First-principles data

DFT (PBEsol) run on hydroxylated α-cristobalite SiO2(101) (single silanols, 4.9 OH/nm²), band of the Hf-Cl stretch of Cl bonded to Hf (2 modes per cell) at the reacting site after the step O-HfCl3* + H2S → O-HfCl2(SH)* + HCl (earlier: HfCl4 binds at O-H and loses Cl as HCl), simulation cell of 1.6 nm² (remark: such values missed their lab check in r2SCAN+rVV10; the product may have lower forms; less sure, as it couples to atoms that were held) finished: intensity-weighted average harmonic wavenumber = 353 1/cm
r2SCAN meta-GGA run on c-Si, substitutional selenium atom paired with an interstitial chlorine atom, charge +1, Cs symmetry, local vibrational mode: the only one, mainly a stretch of Si-Cl finished: harmonic frequency = 559 1/cm, harmonic mode frequency ω (64-site supercell, Brillouin zone sampled at one point) = 562 1/cm, harmonic wavenumber (³⁷Cl in place of ³⁵Cl at the defect's Cl) = 552 cm-1, ω_harm (²⁸Si → ³⁰Si at one Si 2.05 Å from defect Cl) = 551 1/cm
r2SCAN+rVV10 run on (0001) face of beta-Si3N4 carrying 6.0 NH2 sites and 6.0 NH sites per nm², band of the bend of NH bonded to two Si (the higher in wavenumber of 2 such; 2 modes per cell) at the reacting site after the step N-H* + SiMe2(NMe2)2 → N-SiMe(NMe2)2* + CH4, simulation cell of 1.5 nm² (remark: such values missed their lab check in r2SCAN+rVV10; the product may have lower forms) finished: intensity-weighted average harmonic wavenumber = 1208 1/cm